trigonal CaLaAl2Si2 (P-3m1, #164) was studied in DFT-r2SCAN, where its states at the Fermi level per eV per atom of its element (Ca 3d) equals 0.56, its states at the Fermi level per eV per atom of its element (La 5d) equals 0.77, its states at the Fermi level per eV per atom of its element (La 4f) equals 0.096, its states at the Fermi level per eV per atom of its element (Al 3p) equals 0.25 and its states at the Fermi level per eV per atom of its element (Si 3p) equals 0.15.

tetragonal Mg2Pd9Au (P4/mmm, #123) was studied in DFT-r2SCAN, where its states at the Fermi level per eV per atom of its element (Pd 4d) equals 1.03 and its states at the Fermi level per eV per atom of its element (Au 5d) equals 0.12.

hexagonal CaZnGa (P-6m2, #187) was studied in DFT-r2SCAN, where its states at the Fermi level per eV per atom of its element (Ca 3d) equals 0.41, its states at the Fermi level per eV per atom of its element (Zn 3d) equals 0.009, its states at the Fermi level per eV per atom of its element (Ga 4s) equals 0.019 and its states at the Fermi level per eV per atom of its element (Ga 4p) equals 0.45.

cubic Mo6ZnSi (Pm-3, #200) was studied in DFT-r2SCAN, where its states at the Fermi level per eV per atom of its element (Mo 4d) equals 0.47, its states at the Fermi level per eV per atom of its element (Zn 3d) equals 0.024 and its states at the Fermi level per eV per atom of its element (Si 3p) equals 0.13.

Within DFT-r2SCAN, orthorhombic ZrTi5Ru6 (Immm, #71) is found to have a states at the Fermi level per eV per atom of its element (Zr 4d) of 0.16, a states at the Fermi level per eV per atom of its element (Ti 3d) of 0.22 and a states at the Fermi level per eV per atom of its element (Ru 4d) of 0.12.

monoclinic SrAu2Sb2 (P21/m, #11) was studied in r2SCAN+rVV10, where its states at the Fermi level per eV per atom of its element (Sr 4d) equals 0.18, its states at the Fermi level per eV per atom of its element (Au 5d) equals 0.089, its states at the Fermi level per eV per atom of its element (Sb 5s) equals 0.029 and its states at the Fermi level per eV per atom of its element (Sb 5p) equals 0.39.

Within DFT-r2SCAN, orthorhombic Hf3V2Ga6 (Pmmn, #59) is found to have a states at the Fermi level per eV per atom of its element (Hf 5d) of 0.60, a states at the Fermi level per eV per atom of its element (V 3d) of 0.74, a states at the Fermi level per eV per atom of its element (Ga 4s) of 0.017 and a states at the Fermi level per eV per atom of its element (Ga 4p) of 0.16.

YPt5Ge (P4/mmm) was studied in DFT-r2SCAN, where its states at the Fermi level per eV per atom of its element (Y 4d) equals 0.11, its states at the Fermi level per eV per atom of its element (Pt 5d) equals 0.19, its states at the Fermi level per eV per atom of its element (Ge 4s) equals 0.031 and its states at the Fermi level per eV per atom of its element (Ge 4p) equals 0.12.

Within DFT-r2SCAN, hexagonal Cu6AuSi (P-6m2, #187) is found to have a states at the Fermi level per eV per atom of its element (Cu 3d) of 0.10, a states at the Fermi level per eV per atom of its element (Au 5d) of 0.075 and a states at the Fermi level per eV per atom of its element (Si 3p) of 0.46.

Within r2SCAN+rVV10, β-AuSe (C2/m, #12) is found to have a states at the Fermi level per eV per atom of its element (Au 5d) of 0.019 and a states at the Fermi level per eV per atom of its element (Se 4p) of 0.056.

monoclinic Ru2Rh (Cm, #8) was studied in DFT-r2SCAN, where its states at the Fermi level per eV per atom of its element (Ru 4d) equals 0.82 and its states at the Fermi level per eV per atom of its element (Rh 4d) equals 0.75.

Within DFT-r2SCAN, trigonal CaAgAu2Al2 (P-3m1, #164) is found to have a states at the Fermi level per eV per atom of its element (Ca 3d) of 0.37, a states at the Fermi level per eV per atom of its element (Ag 4d) of 0.059, a states at the Fermi level per eV per atom of its element (Au 5d) of 0.080 and a states at the Fermi level per eV per atom of its element (Al 3p) of 0.49.

Y2Pt3Zn (P63/mmc) was studied in DFT-r2SCAN, where its states at the Fermi level per eV per atom of its element (Y 4d) equals 0.60, its states at the Fermi level per eV per atom of its element (Pt 5d) equals 0.18 and its states at the Fermi level per eV per atom of its element (Zn 3d) equals 0.012.

Within DFT-r2SCAN, La2Ga3Ge2 (C2/m) is found to have a states at the Fermi level per eV per atom of its element (La 5d) of 0.50, a states at the Fermi level per eV per atom of its element (La 4f) of 0.11, a states at the Fermi level per eV per atom of its element (Ga 4s) of 0.075, a states at the Fermi level per eV per atom of its element (Ga 4p) of 0.17, a states at the Fermi level per eV per atom of its element (Ge 4s) of 0.027 and a states at the Fermi level per eV per atom of its element (Ge 4p) of 0.20.

tetragonal WMnAl2 (P4mm, #99) was studied in DFT-r2SCAN, where its states at the Fermi level per eV per atom of its element (W 5d) equals 0.40, its states at the Fermi level per eV per atom of its element (Mn 3d) equals 0.42 and its states at the Fermi level per eV per atom of its element (Al 3p) equals 0.042.

Within DFT-r2SCAN, Cr5Rh6Sb (C2/m) is found to have a states at the Fermi level per eV per atom of its element (Cr 3d) of 0.77, a states at the Fermi level per eV per atom of its element (Rh 4d) of 0.58, a states at the Fermi level per eV per atom of its element (Sb 5s) of 0.027 and a states at the Fermi level per eV per atom of its element (Sb 5p) of 0.15.